Q: What does r2SCAN give for a (110)-oriented GeSi5W3 surface (I4mm) (9.1 Å thick layer)?
A: The electron work function is 4.35 eV.

Q: What does PBEsol+SOC give for a (001)-oriented AmP surface (Fm-3m) (14.0 Å thick layer)?
A: The electron work function is 3.67 eV.

Q: What does vdW-DF2 give for a (010)-oriented Ba3LaS4 surface (P2/c) (8.7 Å thick layer)?
A: The electron work function is 1.35 eV.

Q: What does HSE06 give for a neutral vacancy on the bismuth sublattice in a sheet of Bi2S3Sb2Te3 (20 atoms/cell) (remark: doubtful)?
A: The electron work function is 5.50 eV.

Task: estimate the PBEsol result for a (001)-oriented SnTi2 surface (Pnma) (4.3 Å thick layer).
Answer: electron work function 4.05 eV

Task: estimate the HSE06 result for the (10-10) surface of In3PAs2 (P-3m1) (13.7 Å film).
Answer: electron work function 4.59 eV

Q: What does r2SCAN give for a (110)-oriented BaCa2Mg surface (P4mm) (11.6 Å thick layer)?
A: The electron work function is 2.64 eV.

Task: estimate the r2SCAN+SOC result for the (110) surface of Rh2Pt3 (I4/mmm) (3.9 Å film).
Answer: electron work function 5.62 eV